Simulation summary

formula; symmetry; theory; ω_min of the polar optical modes [cm-1]
nickel(II) metavanadate (NiV₂O₆); P2₁/c; derived from displacements and Berry phases for the dielectric response (r2SCAN); 131
Ti₂Cu₃Na₆GeO₁₂; C2/m; derived from displacements and Berry phases for the dielectric response (r2SCAN+U); 148